Computed values

We ran optB88-vdW//rev-vdW-DF2 on the reaction Al(CH3)2F* → Al(CH3)2* + F* on Mo(321) (remark: this method puts whole depositions too far uphill) and found that its reaction energy with each species adsorbed separately is -0.26 eV. When nitrogen transfer from adsorbed CH3N to the Si-terminated HfSi(210) surface (b < c < a setting) to form adsorbed CH3 is calculated with r²SCAN+rVV10//rev-vdW-DF2 (remark: not checked against measurements), the reaction energy with each species adsorbed separately is 0.21 eV. When the reaction SiN(C(CH3)(NCH(CH3)2))(CH(CH3)2)* → iPr-amd* + Si* on Ni/Si-terminated NiSi(111) (iPr-amd: N,N'-diisopropylacetamidinate) is calculated with RPBE//rev-vdW-DF2 (remark: not checked against measurements), the reaction energy with each species adsorbed separately is 0.10 eV. We ran rev-vdW-DF2 on the reaction CH3O* → HCHO* + H* on Si-terminated ZrSi2(021) (axes c < a < b) (remark: not checked against measurements) and found that its reaction energy with each species adsorbed separately is 0.39 eV. We ran optB88-vdW//rev-vdW-DF2 on splitting of chemisorbed CH3CH2CH3 into adsorbed CH3CH2CH2 and a hydrogen adatom on Si-terminated TaSi2(10-12) (remark: not checked against measurements) and found that its reaction energy with each species adsorbed separately is -0.10 eV. When the etch step *NbO + *Cl → NbOCl(g) (the Nb is an adatom, and takes Cl from the terrace) on Nb(110) whose terrace holds 4.9 Cl atoms per nm² (1.23 nm² surface cell) is calculated with rev-vdW-DF2//r²SCAN+rVV10 (remark: not checked against measurements; its electronic state is in doubt), the ΔE_r for forming the adsorbed products, before they desorb is -0.17 eV. When the reaction GeH4 → GeH3* + H* (with the H going to the surface's O) on amorphous Al2O3 surface with an OH density of 7.2 nm⁻² (1.11 nm² supercell) is calculated with r²SCAN+rVV10 (remark: not checked against measurements; one patch of a glass that a learned potential made; the slab has a lower form), the reaction energy from the separated reactants to the adsorbed products, with the surface annealed is 0.19 eV. We ran optB88-vdW//rev-vdW-DF2 on Co(CH3NC(CH3)NCH2)* → Co* + CH3NC(CH3)NCH2* on Co/Si-terminated CoSi(100) (remark: this method puts whole depositions too far uphill) and found that its reaction energy with each species adsorbed separately is 0.17 eV. We ran RPBE//rev-vdW-DF2 on the reaction C2H6* → 2 CH3* on Si-terminated C49-TiSi2(021) (axes a < c < b) (remark: not checked against measurements) and found that its reaction energy with each species adsorbed separately is -0.50 eV. We ran RPBE//rev-vdW-DF2 on cyclo[CCHCHCHCHCH](ads) + O(ads) → cyclo[CCCHCHCHCH](ads) + OH(ads) on Ir(111) (remark: not checked against measurements) and found that its reaction energy with each species adsorbed separately is -0.05 eV. When the reaction [CH3S]* + Ru(tmm)(CO)3 → [CH3S]Ru(tmm)(CO)2* + CO (Ru(tmm)(CO)3 = tricarbonyl(trimethylenemethane)ruthenium) at a full inhibitor layer of methanethiol (bound by MeSH → CH3S* + ½ H2; 6.3 per nm²) on clean (0001) facet of Ru (1.57 nm² supercell) is calculated with rev-vdW-DF2//r²SCAN+rVV10 (remark: not checked against measurements; the separated products may be too high), the energy of the separated products relative to the separated reactants is 1.54 eV. We ran rev-vdW-DF2 on the reaction CH2CC* + O* → CHCC* + OH* on Rh(211) (remark: not checked against measurements) and found that its reaction energy with each species adsorbed separately is 0.19 eV. When splitting of chemisorbed SiBrI into adsorbed SiBr and an iodine adatom on Si-terminated NbSi2(10-12) is calculated with RPBE//rev-vdW-DF2 (remark: not checked against measurements), the reaction energy with each species adsorbed separately is -0.96 eV. We ran r²SCAN+rVV10//rev-vdW-DF2 on the reaction CHCCHCHC* → CCHCHC* + CH* on Al-terminated γ-TiAl(110) (remark: not checked against measurements; the slab's lower magnetic state isn't used) and found that its reaction energy with each species adsorbed separately is -0.53 eV. When the elementary step cyclo[C(CH)CCHCHCH]* → cyclo[C(C)CCHCHCH]* + H* on the Al/Sc-terminated Al3Sc(111) surface is calculated with r²SCAN+rVV10//rev-vdW-DF2 (remark: not checked against measurements), the reaction energy with each species adsorbed separately is 0.50 eV. When the reaction O-H* + HfCp2Cl2 → O-Hf(C5H5)2Cl* + HCl (HfCp2Cl2 = dichlorobis(cyclopentadienyl)hafnium) on amorphous WO3 slab with a surface OH density of 4.1 per nm², modeling the native oxide on tungsten (1.46 nm² supercell) is calculated with ωB97M-V//r²SCAN+rVV10 (remark: not checked against measurements; a structure isn't fully relaxed; one patch of a glass that a learned potential made), the energy change of reaction from isolated reactants to adsorbed products is -0.79 eV, the energy of the separated products relative to the separated reactants is -0.36 eV and the ΔE_des (gaseous product) is 0.43 eV. We ran rev-vdW-DF2 on r²SCAN+rVV10 geometries on the reaction Si-CH3 + H2 → Si-H + CH4 of one molecule with one Si-CH3 bond in amorphous organosilicate dielectric (SiCOH) averaging 0.33 methyl groups per silicon atom (simulated as Si30C10O55H30) (attack at the Si of one SiO3C1 unit, 1.84 Å bond taken as typical, leaving C attached to 3 H and 1 Si at 111°, 111° and 111° to this bond) (remark: the same calculation in r2SCAN+rVV10 missed its lab check on reaction energies; the glass is a bond-switching model) and found that its reaction energy E_rxn (w.r.t. the isolated molecule and bare glass, by-product outgassed, negative if downhill) is 0.05 eV. When the dissociation of adsorbed CHCHO into adsorbed CHCO and H on Cu(111) is calculated with optB88-vdW//rev-vdW-DF2 (remark: not checked against measurements), the reaction energy with each species adsorbed separately is 0.25 eV. When the reaction SiMe3(NMe2) → SiMe3* + NMe2* (SiMe3(NMe2) = (dimethylamino)trimethylsilane) on aminated monoclinic HfO2(001) surface with 3.8 NH2 and 3.8 OH groups per nm² (all in bridging sites) (1.06 nm² supercell) is calculated with ωB97M-V//r²SCAN+rVV10 (remark: not checked against measurements; the slab has a lower form), the energy change of reaction from isolated reactants to adsorbed products is -0.08 eV. When the reaction Si-Si + NH3 → Si-NH2 + H-Si of one molecule with one Si-Si bond in hydrogenated amorphous silicon, with 10% H (modelled as H12Si108) (at one 2.48 Å bond picked for a low transition state, with the attacked Si bonded to 1 H and 3 Si, and the leaving Si to 4 Si at angles of 101°, 118° and 126° to the bond) is calculated with PBE0-D3(BJ) on r²SCAN+rVV10 geometries (remark: the same calculation in r2SCAN+rVV10 missed its lab check on reaction energies; a learned potential made the glass; some cells of the glass have a lower form), the ΔE_rxn (vs. free molecule + empty glass, negative = favourable) is -0.67 eV. When the reaction O-[C4H12NSi]* + Hf(NEtMe)4 → O-Hf(NEtMe)3* + [C4H12NSi]NEtMe (Hf(NEtMe)4 = tetrakis(ethylmethylamido)hafnium) at a full inhibitor layer of bis(dimethylamino)dimethylsilane (bound by SiMe2(NMe2)2 + H* → SiC4H12N* + C2H7N; 2.1 per nm²) on amorphous SiO2 surface with an OH density of 4.1 nm⁻² (1.45 nm² supercell) is calculated with HSE06-D3(BJ)//r²SCAN+rVV10 (remark: not checked against measurements; one patch of a glass that a learned potential made; the slab has a lower form), the energy change of reaction from isolated reactants to adsorbed products is 0.35 eV. When the reaction [C2H3O2]* + Ru(tmm)(CO)3 → [C2H3O2]Ru(tmm)(CO)2* + CO (Ru(tmm)(CO)3 = tricarbonyl(trimethylenemethane)ruthenium) at a full inhibitor layer of acetic acid (bound by AcOH + NH2* → C2H3O2* + NH3; 4.3 per nm²) on a-Si3N4 surface bearing 4.3 NH2 groups and 4.3 NH groups per nm² (1.16 nm² supercell) is calculated with ωB97M-V//r²SCAN+rVV10 (remark: not checked against measurements; its edge-sharing tetrahedra may be unusually reactive; one patch of a glass that a learned potential made; the slab has a lower form), the energy change of reaction from isolated reactants to adsorbed products is 0.60 eV and the energy of the separated products relative to the separated reactants is 0.73 eV. When the CH3CH(CH3)CH(CH3)CH3_ads → CH3CH(CH3)C(CH3)CH3_ads + H_ads step on the Ru/Si-terminated surface of CsCl-type RuSi(110) is calculated with r²SCAN+rVV10//rev-vdW-DF2 (remark: not checked against measurements), the reaction energy with each species adsorbed separately is 0.74 eV. We ran optB88-vdW//rev-vdW-DF2 on the dissociation of adsorbed SiHN(CH3)2 into adsorbed SiN(CH3)2 and H on W(110) (remark: not checked against measurements) and found that its reaction energy with each species adsorbed separately is -0.40 eV. When splitting of chemisorbed SiCl2CH2CHCH2 into adsorbed SiClCH2CHCH2 and a chlorine adatom on Si-terminated NiSi2(111) is calculated with RPBE//rev-vdW-DF2 (remark: not checked against measurements), the reaction energy with each species adsorbed separately is -0.13 eV. We ran rev-vdW-DF2 on the reaction Al(iPr-amd)I* → Al(iPr-amd)* + I* on Al/Ni-terminated NiAl(110) (iPr-amd: N,N'-diisopropylacetamidinate) (remark: this method puts whole depositions too far uphill; a bond is so stretched that an adsorbate may be little more than its pieces) and found that its reaction energy with each species adsorbed separately is -0.07 eV. We ran RPBE//rev-vdW-DF2 on the reaction Ir(cyclo[CCHCHCHCH])(C2H4)2* → Ir(C2H4)2* + cyclo[CCHCHCHCH]* on Si-terminated IrSi(011) (axes b < a < c) (remark: this method puts whole depositions too far uphill) and found that its reaction energy with each species adsorbed separately is -0.44 eV. When the reaction 2 As (top layer) → As2(g) + a dimer vacancy (desorption of a group V dimer) at the two atoms of one dimer (bare As and bare As) on clean As-terminated Ge(001)-(2×1) (2.56 nm² surface cell) is calculated with HSE06-D3(BJ)//r²SCAN+rVV10 (remark: not checked against measurements; for the first to leave a perfect terrace), the overall reaction energy, products separated is 5.69 eV. When the reaction SiMe2(NMe2)2 → SiMe2(NMe2)* + NMe2* (SiMe2(NMe2)2 = bis(dimethylamino)dimethylsilane) on hydroxylated m-ZrO2(-111) with 4.5 × 10¹⁴ bridging OH/cm² (1.33 nm² supercell) is calculated with r²SCAN+rVV10 (remark: not checked against measurements), the reaction energy from the separated reactants to the adsorbed products, with the surface annealed is -1.20 eV. When the reaction Ge-H* + SiH4 → Ge-SiH3* + H2 on Ge(100)-(2×1), with one H on each dimer atom (1.28 nm² cell) is calculated with HSE06-D3(BJ)//r²SCAN+rVV10 (remark: not checked against measurements; other bonds change too), the energy change of reaction from isolated reactants to adsorbed products is -0.44 eV, the energy of the separated products relative to the separated reactants is -0.39 eV and the ΔE_des (gaseous product) is 0.05 eV. When the reaction O-H* + Ru(EtCp)2 → O-Ru(EtCp)* + EtCpH (Ru(EtCp)2 = bis(ethylcyclopentadienyl)ruthenium) at a full inhibitor layer of butanethiol (bound by BuSH + OH* → C4H9S* + H2O; 3.1 per nm²) on amorphous Ta2O5 surface with an OH density of 4.7 nm⁻² (1.27 nm² supercell) is calculated with optB88-vdW//r²SCAN+rVV10 (remark: not checked against measurements; one patch of a glass that a learned potential made; the separated products may be too high; the slab has a lower form), the energy of the separated products relative to the separated reactants is 0.77 eV. We ran optB88-vdW//r²SCAN+rVV10 on the reaction MeSO3H → O3SMe* + H* (by O-H scission, with the H going to the surface's N; MeSO3H = methanesulfonic acid) on clean TiN(100) (1.16 nm² supercell) (remark: not checked against measurements; its electronic state is in doubt) and found that its energy change of reaction from isolated reactants to adsorbed products is -2.27 eV.